| Compound | Symmetry | System | Theory | Remark | Result | measured |
|---|---|---|---|---|---|---|
| sodium silver indium selenide NaAgIn2Se4 | I-4 | m/n superlattice, m = 1, n = 1 | DFT (PBEsol) | - | volume 29 Å3/atom | - |
| ordered In0.5Ga0.25Al0.25Sb0.5As0.5 | P1 | m/n superlattice, m = 2, n = 2 | PET-OMat-S (machine-learned potential) | - | volume 30 Å3/atom | - |
| HgGeN2 | P3m1 | - | DFT (PBEsol) | doubtful | mean nearest-neighbour (NN) separation for germanium 1.759 Å | - |
| HgZnSiSe2S2 | C2 | m/n superlattice, m = 1, n = 1 | DFT (PBEsol) | - | mean Se–neighbor distance (3 nearest neighbors) 2.460 Å; mean S–neighbor distance (3 nearest neighbors) 2.367 Å | - |
| B4 MgSe | - | - | PET-OMat-S (machine-learned potential) | - | formation energy per atom -1.3 eV per atom | MgSe (phase not stated): formation enthalpy = -65.2 kcal/mol (298 K) |
| lithium copper fluoride LiCuF2 | P6_3/mmc | - | DFT (PBE) | doubtful: it includes the strain energy of another functional's geometry | formation energy per atom -1.8 eV per atom | - |
| CeLaTa2Se2 | P4mm | - | DFT-LDA | - | volume 24 Å3/atom | - |
| intermetallic AuAgSn2 | Pmma | - | LAK | doubtful: it includes the strain energy of another functional's geometry | formation energy per atom 0.2 eV per atom | - |
| cadmium nickel sulfide CdNiS2 | P3m1 | - | SevenNet-0 (machine-learned potential) | - | volume 20 Å3/atom | - |
| VS2 | - | sheet | DFT (PBEsol) | - | DOS near E_F (about ±0.2 eV) 0.633 states/eV per atom; spin polarisation of the electronic states near the Fermi level -15.10 %; largest local spin magnetic moment μ_spin 0.599 Bohr magnetons | - |
| ordered Hf0.5Ti0.5TaN2 | Pmm2 | m/n superlattice, m = 2, n = 2 | DFT (PBE) | - | density ρ 12.47 g/cc; average nearest-neighbor distance ⟨d_NN⟩ 2.182 Å; lattice parameter a 3.011 Å; cell parameter along the b axis 5.474 Å; length of lattice vector c 10.41 Å; mean Hf–neighbor distance (6 nearest neighbors) 2.237 Å | - |
| Ga2SeS | - | sheet, two layers, parallel, Se over Ga | DFT-LDA | - | interlayer binding energy of the bilayer 0.154 J/m2 | - |